DFT results

With PBE0-D3(BJ)/SMD//B3LYP-D4, we obtain for the aqueous cleavage of the Si-O bond of SiF3-OSiH3 (a cluster model of SiO2) by H3PO4 (3 further explicit waters, etchant at 1 mol/L, associative path) (remark: this method missed its lab check; in ωB97M-V/SMD it lies below a neighboring minimum, so is no barrier from that side) a first transition-state free energy referenced to the reactants at infinite separation (silicon–oxygen bond formation, 25 °C) of 25.8 kJ/mol and a TS3 free energy referenced to the free reactants (H transfer, 25 °C) of 17.8 kJ/mol. With ωB97M-V/C-PCM//B3LYP-D4, we obtain for the aqueous oxidation of the Si-Ge bond of Si(OSiH3)(GeH3)2-GeH3 (a cluster model of SiGe under its native oxide) by H2O2 (3 further explicit waters, etchant at 1 mol/L, multistep oxidation) (remark: this method missed its lab check; in ωB97M-V/SMD it lies below a neighboring minimum, so is no barrier from that side) a Gibbs activation energy ΔG‡ of TS1 measured from the separate reactants (2 H transfers with formation of the Si-O bond, 25 °C) of 89.3 kJ/mol. Calculations on hydrolysis of the Si–N bond in the silicon nitride cluster model Si(NH2)F2-NH2 by water in aqueous solution (3 further explicit waters, in pure water, associative path) with r2SCAN-D4/SMD//B3LYP-D4 (remark: this method missed its lab check; in ωB97M-V/SMD it lies below a neighboring minimum, so is no barrier from that side) yield a first transition-state free energy referenced to the reactants at infinite separation (silicon–oxygen bond formation, 25 °C) of 27.6 kJ/mol, a relative Gibbs energy of TS2 (hydrogen transfer, 25 °C, separated reactants as zero) of 22.2 kJ/mol and a G(TS3, 2 H transfers) − ΣG(isolated reactants) at 25 °C of 16.6 kJ/mol. Calculations on the aqueous cleavage of the B-O bond of [B(OH)F2-OSiH3]⁻ (a cluster model of borosilicate glass) by water (3 further explicit waters, in pure water, dissociative path) with r2SCAN-D4/SMD//B3LYP-D4 (remark: this method missed its lab check; no saddle was found, so a constrained structure stands in for it) yield a Gibbs energy of the first transition state relative to the separated reactants (B-O breaks, 25 °C) of 90.6 kJ/mol. Calculations on the aqueous cleavage of the Si-O bond of Si(CH3)-O at a corner of the cage Si4O6, whose other corners bear H (a cluster model of a low-k organosilicate) by HF with H3O⁺ (3 further explicit waters, etchant at 1 mol/L, its parts already together, associative path) with ωB97M-V/C-PCM//B3LYP-D4 (remark: this method missed its lab check; in ωB97M-V/SMD it lies below a neighboring minimum, so is no barrier from that side) yield a Gibbs activation energy ΔG‡ of TS1 measured from the separate reactants (2 H transfers with formation of the Si-F bond, 25 °C) of 74.8 kJ/mol. Calculations on the oxidation of the Si-Si bond in the silicon cluster model Si(OH)2F-SiH3 by H2O2 in aqueous solution (3 further explicit waters, etchant at 1 mol/L, multistep oxidation) with LC-ωPBE-D3(BJ)/SMD//B3LYP-D4 (remark: this method missed its lab check; in ωB97M-V/SMD it lies below a neighboring minimum, so is no barrier from that side) yield a ΔG‡(TS1) vs. separated reactants (Si–O formation + H transfer, 25 °C) of 47.1 kJ/mol. With ωB97M-V/SMD//B3LYP-D4, we obtain for the aqueous oxidation of the Ga-P bond of GaCl2(H2O)-PH2 (a cluster model of GaP) by H2O2 (3 further explicit waters, etchant at 1 mol/L, multistep oxidation) (remark: this method missed its lab check; probably too high, as this functional overestimates saddles with a long O-O bond; includes the metal's uptake of water; the metal may hold too few waters) a Gibbs energy of the first transition state relative to the separated reactants (P-O forms, O-O breaks and H transfer, 25 °C) of 109.0 kJ/mol. Calculations on the wet-etch step in which aqueous Cl⁻ breaks the Ga-N bond of the GaN cluster model Ga(OH)2(H2O)-NHGa(OH)2(H2O) (3 further explicit waters, etchant at 1 mol/L, a path on which the metal first binds the new group) with LC-ωPBE-D3(BJ)/SMD//B3LYP-D4 (remark: this method missed its lab check; in ωB97M-V/SMD it lies below a neighboring minimum, so is no barrier from that side; includes the metal's uptake of water; the metal may hold too few waters; forms with a further bridge, which can be much lower, were left out) yield a ΔG‡(TS1) vs. separated reactants (Ga–Cl formation + H transfer, 25 °C) of 2.0 kJ/mol.